Simulation summary

Task: estimate the PBEsol result for Ce2FeGe4 in No. 38 (-1% uniaxial strain along [100]).
Answer: a 4.078 angstrom, b 4.168 angstrom, length of lattice vector c 15.94 angstrom, calculated density 7.683 g/cc, average nearest-neighbor distance 2.559 angstrom and shortest center-to-vertex distance in the Fe coordination polyhedron 2.302 angstrom

Task: estimate the MACE-MPA-0 (machine-learned potential) result for VIr2Zn in No. 123 (remark: without LO-TO splitting).
Answer: maximum zone-center phonon frequency (no LO-TO splitting) 241 1/cm